Crystal	Space group	System	Functional	Result
NaHSe	Pmn2$_{1}$, #31	-	HSE06	calculated minimum direct band gap 3.48 eV
TaMo$_{4}$ intermetallic	I4/mmm, #139	-	r2SCAN	magnetic moment 0.00 μ_B/atom
KLiTe (potassium lithium telluride)	P4/nmm, #129	-	HSE06	calculated band gap 3.28 eV
NaAg$_{2}$BiCl$_{6}$ (sodium silver bismuth chloride)	R-3, #148	temperature: 300	self-consistent phonons (a learned potential corrected by PBEsol, on DFT's structure as the potential relaxed it when warm)	lowest static phonon frequency in the superlattice at 300 K (SCPH, PBEsol-corrected potential) 12 1/cm; static-limit frequency of the softest cell-doubling zone-boundary mode at 300 K from SCPH with a PBEsol-corrected interatomic potential 13 1/cm; static frequency ω of the lowest-lying q = 0 optical phonon at T = 300 K by SCPH on a PBEsol-corrected potential 23 1/cm; anharmonicity measure σ^A at 300 K (SCPH, structure relaxed with a PBEsol-corrected MLIP) 0.48; atomic volume at 300 K from SCPH with a PBEsol-corrected machine-learning potential 27.04 A^3/atom; lattice vibrational contribution to the free energy at 300 K within SCPH on a PBEsol-corrected potential -60.2 meV/atom
KAuSe$_{2}$ (potassium gold selenide)	P4/mbm, #127	-	HSE06	calculated minimum direct band gap 1.90 eV; bandgap calculated with spin–orbit coupling (SOC) 1.60 eV
Al$_{2}$ZnGeP$_{4}$	Pmn2$_{1}$, #31	-	r²SCAN+rVV10	D$_{calc}$ 3.26 g/cm³; atomization energy per atom 3.92 eV per atom
Zn$_{7}$Nb$_{2}$N$_{8}$ (zinc niobium nitride)	F-43m, #216	-	PBEsol, Reuss's bound at 300 K	Reuss-averaged bulk modulus at 300 K (PBEsol) 167.7 GPa
CaIn$_{7}$Sn intermetallic	Fmm2, #42	wavelength: 633, thickness: 10	PBEsol, for the best-conducting or the mean polarisation	E$_{pl}$ of the lowest plasmon mode (best-conducting or average polarization) 11.26 eV